Formula & Symmetry & System & Theory & Result \\
\hline
Tl2CdSnTe3Se & Cm & - & r2SCAN meta-GGA & density of states within about 0.2 eV of the Fermi level 0.370 states/eV per atom \\
B2 PdCu & Pm-3m & -1.5% biaxial strain in the (111) plane & r2SCAN meta-GGA & density of states within about 0.2 eV of the Fermi level 0.777 states/eV per atom; mean Fermi velocity 3.582 10⁵ m/s; energy relative to the unstrained cell 6.376 meV/atom; mean in-plane stress, positive in tension -5.283 GPa \\
TaNb$_2$MoCo$_2$ intermetallic & Fmm2, No. 42 & - & rVV10 & density of states within about 0.2 eV of the Fermi level 0.989 states/eV per atom \\
ZrMoC (zirconium molybdenum carbide) & P31m, No. 157 & - & SCAN & density of states within about 0.2 eV of the Fermi level 0.565 states/eV per atom \\
Y3Au2Ga & P4/mmm & - & r2SCAN meta-GGA & density of states within about 0.2 eV of the Fermi level 0.523 states/eV per atom \\
RuPd2NiGe2 & P-4m2 & +0.5% uniaxial strain along [001] & SOGGA & density of states within about 0.2 eV of the Fermi level 0.784 states/eV per atom; energy relative to the unstrained cell 0.188 meV/atom; uniaxial stress, positive in tension 0.852 GPa \\
Pd (palladium) & - & - & GW (G0W0@PBEsol) & density of states within about 0.2 eV of the Fermi level 2.290 states/eV per atom; mean Fermi velocity 2.972 10⁵ m/s \\
SrMgZnGa$_2$ intermetallic & I$\bar{4}$m2, No. 119 & P = 4 GPa & r2SCAN meta-GGA & density of states within about 0.2 eV of the Fermi level 0.374 states/eV per atom \\
Hf$_2$Ru intermetallic & I4/mmm, No. 139 & - & LDA (VWN) & density of states within about 0.2 eV of the Fermi level 1.032 states/eV per atom; mean Fermi velocity 3.261 10⁵ m/s \\
W$_2$RuPt intermetallic & Pmmm, No. 47 & - & r²SCAN+rVV10 & density of states within about 0.2 eV of the Fermi level 0.503 states/eV per atom; mean Fermi velocity 5.467 10⁵ m/s \\
Ga$_3$PBi$_2$ & P3m1, No. 156 & - & GAM & density of states within about 0.2 eV of the Fermi level 0.163 states/eV per atom \\
Ca$_2$PdSi (calcium palladium silicide) & Amm2, No. 38 & - & r2SCAN meta-GGA & density of states within about 0.2 eV of the Fermi level 0.541 states/eV per atom; mean Fermi velocity 4.208 10⁵ m/s; Drude plasma energy (mean over directions) 3.771 eV; resistivity times mean free path, ρλ (mean over directions) 18.68 10⁻¹⁶ Ω m² \\
HgLaSbO & P4/nmm, No. 129 & - & r2SCAN meta-GGA & density of states within about 0.2 eV of the Fermi level 0.060 states/eV per atom \\
InNiBi intermetallic & F$\bar{4}$3m, No. 216 & at the lattice parameters of InNiSb & r2SCAN meta-GGA & density of states within about 0.2 eV of the Fermi level 0.352 states/eV per atom; mean Fermi velocity 8.303 10⁵ m/s; largest spin moment on one atom 0.000 μB \\
Ti2TaGe & Fm-3m & - & rev-vdW-DF2 & density of states within about 0.2 eV of the Fermi level 0.721 states/eV per atom; mean Fermi velocity 3.456 10⁵ m/s \\
hcp gold & P6$_3$/mmc, No. 194 & - & r²SCAN+D3(BJ) & density of states within about 0.2 eV of the Fermi level 0.277 states/eV per atom; mean Fermi velocity 13.99 10⁵ m/s \\